orthorhombic Pt3Cd3Ga2 (Pmm2, no. 25); DFT (PBEsol); calculated energy gap 0.0 eV
orthorhombic ordered Zr0.5Ti0.5O2 (Pmn21, no. 31), (001) in-plane biaxial strain of -2%; DFT (LDA); electron effective mass 3.17 m_e
half-Heusler LiCdP (F-43m); revPBE; volume per atom 20 Å³ per atom
tetragonal Ca3Hf3Cd2C2 (P-4m2, no. 115), (001) in-plane biaxial strain of -3%; DFT (PBEsol); energy relative to the unstrained structure 20.75 meV/atom; average in-plane stress (σxx + σyy)/2 (tensile > 0) -5.660 GPa